DFT results

r2SCAN+rVV10, averaged at 300 K predicts that YH2Br (R-3m) has an average effective mass of holes of 0.29 m_e.

r2SCAN, averaged at 300 K predicts that Te$_{4}$S (P3$_{2}$21) has an average effective mass of holes of 0.43 m_e.

a calculation of effective masses (r2SCAN on HSE06's structure, without spin-orbit coupling) gives CaCdGe$_{2}$O$_{6}$ (R3) an average effective mass of holes of 3.47 m_e, an electron DOS mass of 0.30 m_e, an effective electron mass m$_{n}$* in the direction of lowest mass of 0.30 m_e, a largest principal value of the conduction-band effective mass tensor of 0.31 m_e, a vertical energy gap from the conduction band edge to the next band up of 4.03 eV and a hole DOS mass of 7.94 m_e.

a calculation of effective masses (r2SCAN on HSE06's structure, without spin-orbit coupling) gives cadmium metaarsenate (P$\bar{3}$1m) an average effective mass of holes of 2.21 m_e, an electron DOS mass of 0.29 m_e, an effective electron mass m$_{n}$* in the direction of lowest mass of 0.28 m_e, a largest principal value of the conduction-band effective mass tensor of 0.33 m_e, a vertical energy gap from the conduction band edge to the next band up of 3.12 eV and a hole DOS mass of 8.61 m_e.

r2SCAN+rVV10, averaged at 300 K gives HgZnGeSe$_{4}$ (I$\bar{4}$) an average effective mass of holes of 0.64 m_e.

a calculation of effective masses (r2SCAN on HSE06's structure, without spin-orbit coupling) predicts that Ga$_{3}$SbSe$_{2}$Br$_{2}$ (Imm2) has an average effective mass of holes of 0.32 m_e, an electron DOS mass of 0.55 m_e, an effective electron mass m$_{n}$* in the direction of lowest mass of 0.18 m_e, a largest principal value of the conduction-band effective mass tensor of 2.00 m_e, a vertical energy gap from the conduction band edge to the next band up of 0.94 eV and a hole DOS mass of 1.19 m_e.

r2SCAN, averaged at 300 K gives PdZr$_{2}$SeS$_{3}$ (Pm) an average effective mass of holes of 0.88 m_e.

a calculation of effective masses (r2SCAN on HSE06's structure, without spin-orbit coupling) gives LiLuO$_{2}$ (lithium lutetium oxide) (I4$_{1}$/amd) an average effective mass of holes of 1.20 m_e, an electron DOS mass of 0.454 m_e, an effective electron mass m$_{n}$* in the direction of lowest mass of 0.36 m_e, a largest principal value of the conduction-band effective mass tensor of 0.523 m_e, a vertical energy gap from the conduction band edge to the next band up of 0.68 eV and a hole DOS mass of 4.186 m_e.

r2SCAN+rVV10, averaged at 300 K gives PbIn2S4 (Fd-3m) an average effective mass of holes of 0.76 m_e.

r2SCAN+rVV10, averaged at 300 K gives niobium oxide dibromide (C2) an average effective mass of holes of 7.489 m_e.

r2SCAN, averaged at 300 K gives Y2Th3MoO12 (P4/nbm) an average effective mass of holes of 1.78 m_e.

r2SCAN, averaged at 300 K gives ThWO$_{4}$(TeO$_{3}$) (P2$_{1}$/c) an average effective mass of holes of 1.45 m_e.

r2SCAN, averaged at 300 K gives magnesium orthostannate (Pbam) an average effective mass of holes of 1.89 m_e.

r2SCAN+rVV10, averaged at 300 K predicts that CsMnSb (P4/nmm) has an average effective mass of holes of 0.85 m_e.

r2SCAN+rVV10, averaged at 300 K predicts that CaZn$_{2}$As$_{2}$ (calcium zinc arsenide) (P$\bar{3}$m1) has an average effective mass of holes of 0.33 m_e.

r2SCAN+rVV10, averaged at 300 K gives Ge$_{4}$Te$_{3}$I$_{2}$ (Cm) an average effective mass of holes of 0.26 m_e.

r2SCAN+rVV10, averaged at 300 K gives CuSH (R3m) an average effective mass of holes of 0.61 m_e.

r2SCAN+D4, averaged at 300 K gives γ-GaSe (R3m) an average effective mass of holes of 0.40 m_e. Experiment gives GaSe (phase not stated) a hole mass of 0.5 m_e (density-of-states, approximate value, p-type, Hall constant).

r2SCAN+rVV10, averaged at 300 K predicts that KTaO3 (Pm-3m) has an average effective mass of holes of 1.995 m_e.

a calculation of effective masses (r2SCAN on HSE06's structure, without spin-orbit coupling) predicts that cubic perovskite strontium metasilicate has an average effective mass of holes of 1.57 m_e, an electron DOS mass of 0.34 m_e, an effective electron mass m$_{n}$* in the direction of lowest mass of 0.35 m_e, a largest principal value of the conduction-band effective mass tensor of 0.35 m_e, a vertical energy gap from the conduction band edge to the next band up of 2.54 eV and a hole DOS mass of 4.25 m_e.

a calculation of effective masses (r2SCAN on HSE06's structure, without spin-orbit coupling) predicts that scheelite-type yttrium arsenate has an average effective mass of holes of 3.75 m_e, an electron DOS mass of 0.55 m_e, an effective electron mass m$_{n}$* in the direction of lowest mass of 0.52 m_e, a largest principal value of the conduction-band effective mass tensor of 0.61 m_e, a vertical energy gap from the conduction band edge to the next band up of 1.35 eV and a hole DOS mass of 8.00 m_e.

r2SCAN+rVV10, averaged at 300 K predicts that Mg$_{4}$ReN$_{5}$ (magnesium rhenium nitride) (I4/m) has an average effective mass of holes of 0.54 m_e.

a calculation of effective masses (r2SCAN on HSE06's structure, without spin-orbit coupling) predicts that PtSnS (Pca21) has an average effective mass of holes of 0.51 m_e, an electron DOS mass of 0.61 m_e, an effective electron mass m$_{n}$* in the direction of lowest mass of 0.20 m_e, a largest principal value of the conduction-band effective mass tensor of 0.33 m_e, a vertical energy gap from the conduction band edge to the next band up of 0.63 eV and a hole DOS mass of 1.78 m_e.

r2SCAN+rVV10, averaged at 300 K predicts that silicon arsenide (P6$_{3}$/mmc) has an average effective mass of holes of 0.319 m_e.